Calculated properties

a Si vacancy near the interface of SiO2 on Si(001) (model 3), 4.8 Å into the Si from interface 2, at a site bonded to 4 Si / TASK (remark: one site in one model; one charge is only metastable; a nearby site is lower; a lower state of another sort isn't counted; not converged with the cell's size; the same calculation in HSE06 missed its lab check) / transition level above valence band of Si (+2/+1) -0.38 eV / transition level above valence band of Si (+1/0) -0.16 eV